Within r²SCAN, TiFeRhAl (F-43m) is found to have a mean Bader charge (Ti) of 1.45 e, a mean Bader charge (Fe) of -0.97 e, a mean Bader charge (Rh) of -2.31 e and a mean Bader charge (Al) of 1.83 e.
Within r²SCAN, Ca3Cu2Au4 (C2/m) is found to have a mean Bader charge (Ca) of 1.44 e, a mean Bader charge (Cu) of -0.12 e and a mean Bader charge (Au) of -1.02 e.